DFT results

Sr2Pd4CuAs3 (space group P-4m2) by r2SCAN meta-GGA → distance between the nearest palladium and arsenic atoms 2.49 Å, distance between the nearest palladium and copper atoms 2.50 Å, distance between the nearest strontium and copper atoms 3.31 Å
ordered SnBr0.5Cl1.5 (space group C2/m) by r²SCAN+rVV10 → distance between the nearest tin and chlorine atoms 2.57 Å, distance between the nearest tin and bromine atoms 2.87 Å
ordered NbSe1.5S0.5 (space group P3m1) by r²SCAN+rVV10 → distance between the nearest niobium and sulfur atoms 2.49 Å, distance between the nearest niobium and selenium atoms 2.60 Å
Sr6MgZn2 (space group Immm) by r2SCAN meta-GGA → nearest-neighbour Zn–Zn distance 2.59 Å, distance between the nearest strontium and zinc atoms 3.27 Å, distance between the nearest strontium and magnesium atoms 3.62 Å
BaPt2Ga5 (space group Immm) by r2SCAN meta-GGA → distance between the nearest platinum and gallium atoms 2.39 Å, distance between the nearest barium and gallium atoms 3.48 Å
TlCoCl4 (space group P-1) by r²SCAN+U+rVV10 → distance between the nearest cobalt and chlorine atoms 2.18 Å, distance between the nearest thallium and chlorine atoms 3.16 Å
Ca2Ag2F7 (space group C2/m) by r2SCAN meta-GGA → distance between the nearest silver and fluorine atoms 2.12 Å, distance between the nearest calcium and fluorine atoms 2.22 Å
YCuGa (space group Pnma) by r2SCAN meta-GGA → distance between the nearest copper and gallium atoms 2.50 Å, distance between the nearest yttrium and copper atoms 2.98 Å
LaAgSn2 (space group P4/nmm) by r2SCAN meta-GGA → distance between the nearest silver and tin atoms 2.88 Å, nearest-neighbour Sn–Sn distance 3.23 Å, distance between the nearest lanthanum and tin atoms 3.32 Å
NiPt6Ag (space group P4/mmm) by r2SCAN meta-GGA → distance between the nearest nickel and platinum atoms 2.70 Å, nearest-neighbour Pt–Pt distance 2.70 Å, distance between the nearest platinum and silver atoms 2.77 Å
Ce6CdSi2S14 (space group P3) by r2SCAN meta-GGA → distance between the nearest silicon and sulfur atoms 2.10 Å, distance between the nearest cadmium and sulfur atoms 2.68 Å, distance between the nearest cerium and sulfur atoms 2.87 Å
SrPt3Ge (space group I4mm) by r2SCAN meta-GGA → distance between the nearest platinum and germanium atoms 2.36 Å, distance between the nearest strontium and platinum atoms 3.08 Å